Calculated properties

formula, case, method, mean C–O bond distance between adsorbate and surface [Å], average Bader partial charge of the largest surface-bound fragment of a molecule [e], "change in the surface-normal dipole moment per cell compared with the uninhibited surface, positive if its positive end is on the vacuum side [e Å]"
"TiN(111), with a full layer of O in the places of the next N, and H on one O in three", "inhibitor layer of 3-hexyne (bound by hexyne + H* → C6H11*), 1.62 nm² cell, 0.6 molecules per nm²", r2SCAN+rVV10, 1.41, 0.61, 0.04